r2SCAN+rVV10//rev-vdW-DF2 gives the reaction Al(CH3)2Cl* + CuCl* → Al(CH3)2Cl2* + Cu* on Al-terminated θ-CuAl2(001) (remark: this method puts whole depositions too far uphill; the surface itself rearranges) a reaction energy (each species adsorbed separately) of -0.11 eV.

r2SCAN-D4//ωB97X-D3(BJ) gives the gas-phase dissociation Ru(EtCp)(dmpd) → Ru(EtCp) + dmpd (dmpd: 2,4-dimethylpentadienyl) (remark: not checked against measurements) a bond dissociation energy at 0 K of 5.10 eV.

r2SCAN+rVV10 gives a single Mo adatom on Ta(110) with 0.25 ML Ag substituted into the top layer (remark: the added element's arrangement is assumed) a distance to the nearest Ta atom (at its lowest site) of 2.36 Å, a height above the clean surface's outermost atom (at its lowest site) of 1.40 Å, a Bader charge (at its lowest site) of -0.36 e and a magnitude of its Hirshfeld spin moment (at its lowest site) of 0.00 μB.

DFT (r2SCAN) predicts that wurtzite GaN containing 8.33 at.% gadolinium relative to total cations (stress-free, one quasi-random Ga44Gd4N48 cell) (remark: not checked against measurements) has a longitudinal sound speed along c at open circuit of 7.33 km/s.